Computed values

CoNiSi (Pnma), (001) surface, 10.5 Å film
functional: HISS
remark: doubtful: it includes the strain energy of another functional's geometry
surface energy σ: 2.36 J/m²

FePt2Ni8 (100) (C2/m, No. 12), 12.3 Å film
functional: EAM (force field)
surface energy σ: 2.97 J/m²

La4Zn3Ga (11-20) (R-3m, No. 166), 13.1 Å film
functional: PET-OMat-S (machine-learned potential)
remark: doubtful: the cell's symmetry or starting geometry may have kept it from a lower structure
surface energy σ: 0.66 J/m²

In2MnTeO8 (Cmmm, No. 65)
functional: DFT-r2SCAN
remark: doubtful
calculated band gap: 1.02 eV